First-principles data

lone S ad-atom on Mo(100) | DFT-PBEsol (remark: the same calculation in r2SCAN+rVV10 missed its lab check on barriers) | adatom migration barrier for hopping in the most favourable direction: 1.090 eV
lone Si ad-atom on Nb(100) | RPBE (remark: the same calculation in r2SCAN+rVV10 missed its lab check on barriers) | adatom migration barrier for hopping in the most favourable direction: 1.847 eV | surface exchange barrier: 1.861 eV
a single Si adatom on W(100) | RPBE (remark: the same calculation in r2SCAN+rVV10 missed its lab check on barriers) | adatom migration barrier for hopping in the most favourable direction: 1.908 eV | adatom migration barrier for hopping in the second most favorable direction: 1.981 eV | surface exchange barrier: 2.128 eV
a single Sb adatom on bare RuAl(110) | r2SCAN+rVV10 (remark: this method missed its lab check on barriers; the program warned about an electronic state; the slab's magnetism may be an artefact) | adatom migration barrier for hopping in the most favourable direction: 0.729 eV
isolated W(ads) on biaxially strained Pt(111) (ε = −3%, compressive) | DFT-PBEsol (remark: not checked against measurements) | adatom migration barrier for hopping in the most favourable direction: 0.152 eV | surface exchange barrier: 0.968 eV
adsorbed Mo monomer on N-modified Rh(111) (¼ ML N) | DFT-PBEsol (remark: not checked against measurements; the search for paths was incomplete; the added element's arrangement is assumed) | adatom migration barrier for hopping in the most favourable direction: 1.062 eV
isolated H atom on a single MoSe₂ layer | DFT-PBEsol (remark: the same calculation in r2SCAN+rVV10 missed its lab check on barriers) | adatom migration barrier for hopping in the most favourable direction: 1.030 eV
single Ir adatom on bare C54-TiSi2(001) | r2SCAN+rVV10 (remark: this method missed its lab check on barriers; the search for paths was incomplete; a lower route may have been missed; a lower site may have been missed; the adatom is metastable, as it's lower once it enters or rearranges the surface; it may sink or react before it hops; a saddle lies slightly off the traced path; the thin slab distorts; the surface is metastable, as it has a lower form) | adatom migration barrier for hopping in the most favourable direction: 0.584 eV
one Co adatom on Co(0001) with substitutional Sb at x = 0.25 in the first atomic layer | r2SCAN+rVV10 (remark: not checked against measurements; the adatom is metastable, as it's lower once it enters or rearranges the surface; the added element's arrangement is assumed) | adatom migration barrier for hopping in the most favourable direction: 0.400 eV
single P atom adsorbed on monolayer 1T-ZrS₂ | HSE06//r2SCAN+rVV10 (remark: the same calculation in r2SCAN+rVV10 missed its lab check on barriers) | adatom migration barrier for hopping in the most favourable direction: 0.370 eV
Cu adatom on monolayer WSe₂, biaxial tensile strain ε = 1.5%, single-adatom limit | HSE06//r2SCAN+rVV10 (remark: the same calculation in r2SCAN+rVV10 missed its lab check on barriers) | adatom migration barrier for hopping in the most favourable direction: 0.119 eV
W adatom on pseudomorphic 2 ML Mo/Ta(110) | DFT-PBEsol (remark: not checked against measurements; the added element's arrangement is assumed) | adatom migration barrier for hopping in the most favourable direction: 0.842 eV
isolated W(ads) on biaxially strained Ti(0001) (ε = −1.5%, compressive) | DFT-PBEsol (remark: not checked against measurements; the program warned about an electronic state; functionals disagree on its spin) | adatom migration barrier for hopping in the most favourable direction: 0.202 eV
individual Pt adatom on the TiN(111) slab whose next-layer N sites are saturated with adsorbed NH | rev-vdW-DF2 (remark: the same calculation in r2SCAN+rVV10 missed its lab check on barriers; the adatom is metastable, as it's lower once it enters or rearranges the surface; it has partly or wholly broken a bond of the surface; an idealized termination) | adatom migration barrier for hopping in the most favourable direction: 0.146 eV
Mo/graphene (single adatom) at 1.5% biaxial tension | DFT-PBEsol (remark: the same calculation in r2SCAN+rVV10 missed its lab check on barriers; assumes that the spin changes freely along the path; functionals disagree on its spin) | adatom migration barrier for hopping in the most favourable direction: 0.531 eV
a single W adatom on two layers of pseudomorphic Ru on Cu(111) | DFT-PBEsol (remark: not checked against measurements; the adatom is partly embedded, or the surface buckles under it; probably depends on the cell's size; the added element's arrangement is assumed) | adatom migration barrier for hopping in the most favourable direction: 0.718 eV
single C atom adsorbed on clean InP(110) | HSE06//r2SCAN+rVV10 (remark: the same calculation in r2SCAN+rVV10 missed its lab check on barriers; the adatom is metastable, as it's lower once it enters or rearranges the surface; it may sink or react before it hops) | adatom migration barrier for hopping in the most favourable direction: 1.312 eV
isolated Pb adatom on Cl-passivated Si(111) with one Cl per top-layer Si atom | DFT-PBEsol (remark: the same calculation in r2SCAN+rVV10 missed its lab check on barriers) | adatom migration barrier for hopping in the most favourable direction: 0.259 eV
one In adatom on H/Ge(100)-(2×1) with H–Ge–Ge–H dimers | rev-vdW-DF2 (remark: the same calculation in r2SCAN+rVV10 missed its lab check on barriers) | adatom migration barrier for hopping in the most favourable direction: 0.211 eV | adatom migration barrier for hopping in the second most favorable direction: 0.380 eV
lone Pt ad-atom on Au(100) | r2SCAN+rVV10 (remark: this method missed its lab check on barriers) | adatom migration barrier for hopping in the most favourable direction: 1.267 eV | surface exchange barrier: 0.201 eV
a single Ti adatom on bare anatase TiO2(101) | rev-vdW-DF2 (remark: the same calculation in r2SCAN+rVV10 missed its lab check on barriers; the adatom is metastable, as it's lower once it enters or rearranges the surface; it may sink or react before it hops; assumes that the spin changes freely along the path) | adatom migration barrier for hopping in the most favourable direction: 1.746 eV
a single Hf adatom on monolayer 1T-SnS2 | DFT-PBEsol (remark: the same calculation in r2SCAN+rVV10 missed its lab check on barriers) | adatom migration barrier for hopping in the most favourable direction: 0.805 eV
lone Na atom on otherwise adsorbate-free θ-TaN(0001) with Ta as the outermost layer | r2SCAN+rVV10 (remark: this method missed its lab check on barriers; the program warned about an electronic state; the slab's magnetism may be an artefact) | adatom migration barrier for hopping in the most favourable direction: 0.024 eV
single F adatom on the uncovered wurtzite ZnO(10-10) surface | rev-vdW-DF2 (remark: the same calculation in r2SCAN+rVV10 missed its lab check on barriers) | adatom migration barrier for hopping in the most favourable direction: 0.340 eV | adatom migration barrier for hopping in the second most favorable direction: 1.705 eV
lone B ad-atom on Ni(111) | r2SCAN+rVV10 (remark: this method missed its lab check on barriers; the program warned about an electronic state) | adatom migration barrier for hopping in the most favourable direction: 0.234 eV
lone Na ad-atom on Ir(100) | RPBE (remark: the same calculation in r2SCAN+rVV10 missed its lab check on barriers) | adatom migration barrier for hopping in the most favourable direction: 0.132 eV
lone S ad-atom on Pd(100) | r2SCAN+rVV10 (remark: this method missed its lab check on barriers; the slab's magnetism may be an artefact) | adatom migration barrier for hopping in the most favourable direction: 1.267 eV
Ru/m-HfO₂(-111) (single adatom, clean surface) | DFT-PBEsol (remark: the same calculation in r2SCAN+rVV10 missed its lab check on barriers; a lower route may have been missed; the adatom is metastable, as it's lower once it enters or rearranges the surface; it may sink or react before it hops) | adatom migration barrier for hopping in the most favourable direction: 1.376 eV | adatom migration barrier for hopping in the second most favorable direction: 1.427 eV
a single S adatom on Os(0001) | RPBE (remark: the same calculation in r2SCAN+rVV10 missed its lab check on barriers) | adatom migration barrier for hopping in the most favourable direction: 0.573 eV
lone Pb ad-atom on Ru(10-10) | DFT-PBEsol (remark: the same calculation in r2SCAN+rVV10 missed its lab check on barriers) | adatom migration barrier for hopping in the most favourable direction: 0.185 eV | adatom migration barrier for hopping in the second most favorable direction: 1.023 eV
Al adatom on monolayer MoS₂, biaxial tensile strain ε = 3%, single-adatom limit | HSE06//r2SCAN+rVV10 (remark: the same calculation in r2SCAN+rVV10 missed its lab check on barriers; the program warned about an electronic state; may depend on the cell and k-mesh) | adatom migration barrier for hopping in the most favourable direction: 0.267 eV